DFT results

NbZn2Ga in P4/mmm, neutral Ga vacancy, 32-atom cell by optB88-vdW => density of states within about 0.4 eV of the Fermi level 0.283 states/eV per atom
Al4Pt4NiCoTi2 in Cm by r2SCAN (remark: doubtful: the average over energy may be far from the value at the Fermi level itself, and can even change the other way) => density of states within about 0.4 eV of the Fermi level 0.649 states/eV per atom